DFT results

NaGeP in R3m by GGA-PBEsol -> mean electron mass 0.27 m_e
K3NaMoWO8 in P3m1 by r²SCAN (remark: doubtful) -> mean electron mass 5.38 m_e
Cs2Rb2Br3I in Cmmm by AM05 -> mean electron mass 0.37 m_e
LaYO2BrI in Imm2 by r2SCAN+D3(BJ)-ATM -> mean electron mass 0.99 m_e
SnCdHgZnS4 in Pm by BEEF-vdW -> mean electron mass 0.55 m_e
KMg4Sb3 in R-3m by optB88-vdW (remark: doubtful) -> mean electron mass 0.30 m_e
Ba2AlTaO6 in Fm-3m by r²SCAN -> mean electron mass 0.92 m_e
NaLi4NBr2 in R-3m by TASK (remark: doubtful) -> mean electron mass 0.49 m_e
TiRuAl2 in F-43m by GLLB-SC (remark: doubtful) -> mean electron mass 0.50 m_e
Sc4Ga3N7 in Immm by r²SCAN -> mean electron mass 0.45 m_e
SnPbTi2O6 in I4mm by GGA-PBEsol (remark: doubtful) -> mean electron mass 0.93 m_e
InGaY4P6 in Cm by HSE06 -> mean electron mass 0.35 m_e
Rb2HfCl2I4 in C2/m by WC (remark: doubtful) -> mean electron mass 1.42 m_e
Sr2Ca4TeSe2S3 in C2 by GGA-PBEsol (remark: doubtful) -> mean electron mass 0.38 m_e
NaGaGeO4 in I-4 by r2SCAN+rVV10 -> mean electron mass 0.41 m_e
PbMnBr2I2 in C2/m by r2SCAN+rVV10 (remark: doubtful) -> mean electron mass 1.29 m_e